Calculated properties

Calculations on amorphous Ge38As32S30 with r2SCAN+rVV10 (remark: a learned potential made the glass) yield a harmonic phonon specific heat at 500 K of 0.396 kJ/(kg K) and a harmonic phonon specific heat at 600 K of 0.399 kJ/(kg K).
With r2SCAN+rVV10, we obtain for amorphous Hf0.65Ba0.35O0.99N0.44 (remark: a learned potential made the glass) a harmonic phonon specific heat at 500 K of 0.297 kJ/(kg K) and a harmonic phonon specific heat at 600 K of 0.305 kJ/(kg K).
With r2SCAN+rVV10, we obtain for amorphous Hf82Sc12Si6 oxynitride with 30% N (remark: a learned potential made the glass) a harmonic phonon specific heat at 500 K of 0.330 kJ/(kg K) and a harmonic phonon specific heat at 600 K of 0.342 kJ/(kg K).
With r2SCAN meta-GGA, we obtain for amorphous Fe39Co34B27 (remark: a learned potential made the glass) a harmonic phonon specific heat at 500 K of 0.522 kJ/(kg K) and a harmonic phonon specific heat at 600 K of 0.533 kJ/(kg K).
Calculations on amorphous Co91Nb7Zr2 with r2SCAN meta-GGA (remark: a learned potential made the glass) yield a harmonic phonon specific heat at 500 K of 0.391 kJ/(kg K) and a harmonic phonon specific heat at 600 K of 0.395 kJ/(kg K).
Calculations on amorphous ZnO-In2O3-SnO2-Ga2O3 (18.6 mol% SnO2, 16.1 mol% In2O3 and 8.1 mol% Ga2O3, balance ZnO) with r2SCAN+rVV10 (remark: a learned potential made the glass) yield a harmonic phonon specific heat at 500 K of 0.490 kJ/(kg K) and a harmonic phonon specific heat at 600 K of 0.504 kJ/(kg K).
With r2SCAN+rVV10, we obtain for amorphous Si0.65B0.35O1.3N0.35 (remark: a learned potential made the glass; the cells have voids) a harmonic phonon specific heat at 100 K of 0.258 kJ/(kg K), a harmonic phonon specific heat at 150 K of 0.411 kJ/(kg K), a harmonic phonon specific heat at 200 K of 0.546 kJ/(kg K), a harmonic phonon specific heat at 250 K of 0.664 kJ/(kg K), a harmonic phonon specific heat at 300 K of 0.765 kJ/(kg K) and a harmonic phonon specific heat at 400 K of 0.925 kJ/(kg K).
With r2SCAN meta-GGA, we obtain for amorphous Mo44B26Zn18Al12 (remark: a learned potential made the glass) a harmonic phonon specific heat at 100 K of 0.183 kJ/(kg K), a harmonic phonon specific heat at 150 K of 0.253 kJ/(kg K), a harmonic phonon specific heat at 200 K of 0.297 kJ/(kg K), a harmonic phonon specific heat at 250 K of 0.327 kJ/(kg K), a harmonic phonon specific heat at 300 K of 0.348 kJ/(kg K) and a harmonic phonon specific heat at 400 K of 0.372 kJ/(kg K).
With r2SCAN+rVV10, we obtain for amorphous C64Si17H14N5 at 2.744 g/cm³ (remark: a learned potential made the glass; the glass is under strong stress) a harmonic phonon specific heat at 100 K of 0.139 kJ/(kg K), a harmonic phonon specific heat at 150 K of 0.290 kJ/(kg K), a harmonic phonon specific heat at 200 K of 0.450 kJ/(kg K), a harmonic phonon specific heat at 250 K of 0.606 kJ/(kg K), a harmonic phonon specific heat at 300 K of 0.750 kJ/(kg K) and a harmonic phonon specific heat at 400 K of 0.994 kJ/(kg K).
With r2SCAN meta-GGA, we obtain for amorphous Co77Y23 (remark: a learned potential made the glass) a harmonic phonon specific heat at 500 K of 0.371 kJ/(kg K) and a harmonic phonon specific heat at 600 K of 0.373 kJ/(kg K).
Calculations on amorphous Hf0.83Al0.17O1.77N0.09 with r2SCAN+rVV10 (remark: a learned potential made the glass) yield a harmonic phonon specific heat at 500 K of 0.347 kJ/(kg K) and a harmonic phonon specific heat at 600 K of 0.359 kJ/(kg K).
With r2SCAN+rVV10, we obtain for amorphous Zn71Ga15W14 oxide (remark: a learned potential made the glass) a harmonic phonon specific heat at 100 K of 0.211 kJ/(kg K), a harmonic phonon specific heat at 150 K of 0.295 kJ/(kg K), a harmonic phonon specific heat at 200 K of 0.357 kJ/(kg K), a harmonic phonon specific heat at 250 K of 0.404 kJ/(kg K), a harmonic phonon specific heat at 300 K of 0.438 kJ/(kg K) and a harmonic phonon specific heat at 400 K of 0.482 kJ/(kg K).
Calculations on amorphous Sb0.5Te0.25Se0.25 with r2SCAN+rVV10 (remark: a learned potential made the glass) yield a harmonic phonon specific heat at 500 K of 0.220 kJ/(kg K) and a harmonic phonon specific heat at 600 K of 0.220 kJ/(kg K).
Calculations on amorphous Te39Ge38As23 with r2SCAN+rVV10 (remark: a learned potential made the glass) yield a harmonic phonon specific heat at 100 K of 0.195 kJ/(kg K), a harmonic phonon specific heat at 150 K of 0.227 kJ/(kg K), a harmonic phonon specific heat at 200 K of 0.241 kJ/(kg K), a harmonic phonon specific heat at 250 K of 0.249 kJ/(kg K), a harmonic phonon specific heat at 300 K of 0.253 kJ/(kg K) and a harmonic phonon specific heat at 400 K of 0.258 kJ/(kg K).
With r2SCAN+rVV10, we obtain for amorphous BaO-doped HfO2 (20 mol% BaO) (remark: a learned potential made the glass) a harmonic phonon specific heat at 100 K of 0.125 kJ/(kg K), a harmonic phonon specific heat at 150 K of 0.179 kJ/(kg K), a harmonic phonon specific heat at 200 K of 0.220 kJ/(kg K), a harmonic phonon specific heat at 250 K of 0.251 kJ/(kg K), a harmonic phonon specific heat at 300 K of 0.273 kJ/(kg K) and a harmonic phonon specific heat at 400 K of 0.301 kJ/(kg K).
Calculations on amorphous ZrO2-TiO2 (34 mol% TiO2, balance ZrO2) with r2SCAN+rVV10 (remark: a learned potential made the glass) yield a harmonic phonon specific heat at 500 K of 0.613 kJ/(kg K) and a harmonic phonon specific heat at 600 K of 0.634 kJ/(kg K).